Crystal & Space group & System & Functional & Remark & Result \\
\hline
MgNb6O16 & P1 & temperature: 300 & Boltzmann equation in r2SCAN & - & average κ$_L$ (r2SCAN, 300 K) 2.04 W/(m·K); minimum over directions of the lattice thermal conductivity κ$_l$ at room temperature from r2SCAN Boltzmann transport 1.48 W/(m·K); ratio of maximum to minimum directional lattice thermal conductivity at room temperature from the Boltzmann transport equation with the r2SCAN functional 1.73; mean relative phonon linewidth at room temperature (r2SCAN) 4.7 %; proportion of κ$_L$ due to wave-like phonon tunnelling at room temperature (Boltzmann equation, r2SCAN) 36.89 % \\
cubic In$_2$MnO$_4$ & Fd$\bar{3}$m, no. 227 & temperature: 300 & Boltzmann equation in r2SCAN & without scattering by spins & average κ$_L$ (r2SCAN, 300 K) 18.6 W/(m·K); minimum over directions of the lattice thermal conductivity κ$_l$ at room temperature from r2SCAN Boltzmann transport 18.60 W/(m·K); ratio of maximum to minimum directional lattice thermal conductivity at room temperature from the Boltzmann transport equation with the r2SCAN functional 1.00 \\
tetragonal BeZn$_3$Se$_4$ & P$\bar{4}$m2, no. 115 & temperature: 300 & Boltzmann equation in r2SCAN & - & average κ$_L$ (r2SCAN, 300 K) 11.9 W/(m·K); minimum over directions of the lattice thermal conductivity κ$_l$ at room temperature from r2SCAN Boltzmann transport 8.58 W/(m·K); ratio of maximum to minimum directional lattice thermal conductivity at room temperature from the Boltzmann transport equation with the r2SCAN functional 1.58; average relative linewidth ⟨Γ/ω⟩ at room temperature from the r2SCAN phonon Boltzmann equation 0.98 %; proportion of κ$_L$ due to wave-like phonon tunnelling at room temperature (Boltzmann equation, r2SCAN) 2.20 % \\
PtSe & P42/m & temperature: 300 & Boltzmann equation in r2SCAN & - & average κ$_L$ (r2SCAN, 300 K) 17.3 W/(m·K); minimum over directions of the lattice thermal conductivity κ$_l$ at room temperature from r2SCAN Boltzmann transport 15.14 W/(m·K); ratio of maximum to minimum directional lattice thermal conductivity at room temperature from the Boltzmann transport equation with the r2SCAN functional 1.21; average relative linewidth ⟨Γ/ω⟩ at room temperature from the r2SCAN phonon Boltzmann equation 0.40 %; proportion of κ$_L$ due to wave-like phonon tunnelling at room temperature (Boltzmann equation, r2SCAN) 0.70 % \\